Within r2SCAN+rVV10, tricarbonyl(1,3-cyclohexadiene)ruthenium adsorbed on amorphous Si3N4 with 4.3 NH2 and 4.3 NH per nm² (coverage 0.86 per nm², intact) (remark: one small patch, and a learned potential made the glass; the surface is metastable, as it has a lower form) is found to have a Bader charge on the adsorbate (net, positive for electron loss) of -0.03 e and a change in vacuum level on adsorption of 0.60 eV.

the reaction MoO2I2* + Al* → MoO2I* + AlI* on Mo(110) was studied in harmonic transition-state theory on optB88-vdW//rev-vdW-DF2 (remark: the same calculation in rev-vdW-DF2 missed its lab check on barriers), where its log₁₀(k_1/s⁻¹), forward step, per site with θ = 1 for each adsorbed reactant, T = 200 °C equals 5.2, its log₁₀(k_1/s⁻¹), forward step, per site with θ = 1 for each adsorbed reactant, T = 300 °C equals 6.6 and its log₁₀(k_1/s⁻¹), forward step, per site with θ = 1 for each adsorbed reactant, T = 400 °C equals 7.5.

Within r2SCAN ΔSCF, an O atom (neighbours Ga at 1.82 Å (which has 4 O), Zn at 1.90 Å (5 O), Zn at 2.03 Å (4 O), Zn at 2.22 Å (5 O)) in In-Ga-Zn oxide (amorphous, 1:1:2 metal atomic ratio) (defect-free, quenched sample 4) (remark: not checked against measurements; a learned potential made the glass) is found to have an O 1s core-level binding energy shift relative to the O average in the defect-free film of -0.49 eV.

the gas-phase dissociative ionization e⁻ + LiH → Li⁺ + H + 2 e⁻ was studied in B2GP-PLYP-D3(BJ)//ωB97X-D3(BJ) (remark: not checked against measurements), where its thermochemical onset at 0 K equals 7.72 eV.

Within ωB97M-V without VV10//ωB97X-D3(BJ), gaseous ReO2F3 (name: trifluorodioxorhenium) (remark: not checked against measurements) is found to have a mean static electronic polarizability volume α′ of 6.87 Å^3.

A Zn atom (bonded to 6 O; to 5 O without the defect; 2.98 Å from the defect) at interstitial H (charge -1; as H on metal; nearest metals Ga at 1.6 Å, Ga at 2.2 Å, In at 2.2 Å, Ga at 2.8 Å and Zn at 3.0 Å) in a-InGaZnO4 (cooling rate 270 K/ps) was studied in r2SCAN (remark: such values missed their lab check; a learned potential made the glass; usually not the lowest form at this charge), where its ⁶⁷Zn quadrupole coupling constant (C_Q) equals 24.0 MHz and its quadrupolar asymmetry equals 0.58.

F occupying the oxygen site in amorphous 3:2:1 In-Ga-Zn oxide (at an O site originally bonded to Ga at 1.91 Å, In at 2.17 Å, In at 2.21 Å, Zn at 2.24 Å) was studied in HSE06 (relaxed in HSE06) (remark: a learned potential made the glass; not checked against measurements; one site in one model), where its energy of the oxygen vacancy filling reaction with half a molecule of F2 (defect charge 0 unfilled and +1 filled, Fermi level at the conduction band minimum, negative if favoured) equals -4.84 eV and its energy of the oxygen vacancy filling reaction with half a molecule of F2 (defect charge +2 unfilled and +1 filled, Fermi level at the conduction band minimum, negative if favoured) equals -4.04 eV.

An O atom (bonded to 1 In and 3 Zn; 2.67 Å from the defect) at an O vacancy holding one H (charge -1; as H on metal; the missing O was bonded to 3 In; nearest metals In at 1.4 Å, In at 2.1 Å, In at 2.3 Å, Zn at 2.9 Å and Zn at 3.3 Å) in In-Ga-Zn oxide (amorphous, 4:2:3 metal atomic ratio) was studied in r2SCAN (remark: such values missed their lab check; a learned potential made the glass; it may ionize in a larger cell; metals trap two of the electrons, and in HSE06 such forms are almost never as stable as charge +1), where its ¹⁷O NMR quadrupolar coupling parameter C_Q equals -1.06 MHz and its quadrupolar asymmetry equals 0.58.

Within CCSD(T)//PBE0-D3(BJ), the gas-phase reaction SiMe4 + H2S → SiMe3(SH) + CH4 (remark: not checked against measurements) is found to have a ΔH_rxn at 298 K of -65.4 kJ mol⁻¹.

Within PBEsol, Sm-substituted polar orthorhombic HfO2 with Sm on 12.5% of cation sites and 3.12% of the O sites vacant to compensate it (stress-free, one quasi-random Hf28Sm4O62 cell, uniform polarization reversal with the polar and spacer layers swapping roles) (remark: not checked against measurements) is found to have a polarization reversal barrier of 48.4 meV per formula unit, an energy difference between the reversed and initial states at fixed dopant positions of 46.2 meV per formula unit and a c-axis spontaneous polarization, half the polarization change on switching of 42.0 μC/cm².

Within r2SCAN+rVV10, a vacuum-separated HfO2 (111) slab containing 5 cation planes and constructed from the cubic structure (space group Fm-3m) (with 2 H2O taken up on each face per 44 Å² cell) (remark: not checked against measurements; the film left that phase as it relaxed, and what it became depends on the search; sensitive to the arrangement of H) is found to have an absolute electrostatic potential energy difference between the vacuum regions on either side of the slab of 0.00 eV.

the reaction Ti(CH3NCH2)(N(CH3)2)* → Ti(N(CH3)2)* + CH3NCH2* on Al-terminated γ-TiAl(110) was studied in RPBE//rev-vdW-DF2 (remark: this method puts whole depositions too far uphill), where its energy change of the surface reaction, each species adsorbed on its own equals 1.35 eV.

Within rev-vdW-DF2, substitutional P at the Ir site 0.3 Å below the Al/Ir-terminated IrAl(110) surface (P relaxes off the site) (remark: this method missed its lab check on pure metals) is found to have a substitution energy of P for Ir (P referenced to gas-phase PH3 minus 3/2 H2, Ir to solid Ir) of 0.66 eV and a segregation energy ΔE_seg referenced to a like site 4.4 Å beneath the surface (negative values favour this site) of -2.22 eV.

Cd at the Ga position (CdGa) in wurtzite GaN in P6_3mc, no. 186 (net spin 1 μB at charge 0 and 0 μB at charge -1) was studied in HISS, where its total mass-weighted distortion ΔQ (0/-1) equals 1.78 amu^½ Å and its maximum displacement of any atom between the q = 0 and q = -1 geometries equals 0.10 Å.

Within RPBE//rev-vdW-DF2, an adlayer of NO on the Si-terminated (110) surface of Mo3Si (1.35 nm² cell) (remark: not checked against measurements; at best metastable in rev-vdW-DF2; a forced packing, past saturation; lies above a mixture of thinner and denser layers in rev-vdW-DF2; a structure isn't fully relaxed) is found to have an integral adsorption energy per adsorbate at 14.8 nm⁻² (negative if bound) of -0.75 eV.

the reaction chain-C6* → 2 CCC* on Al/Co-terminated CoAl(110) (chain-C6: a chain of bare carbon atoms) was studied in harmonic transition-state theory on rev-vdW-DF2 (remark: this method missed its lab check on barriers), where its log10 of the forward rate coefficient in s⁻¹ at 200 °C equals -5.0, its log10 of the forward rate coefficient in s⁻¹ at 300 °C equals -2.1 and its log10 of the forward rate coefficient in s⁻¹ at 400 °C equals 0.0.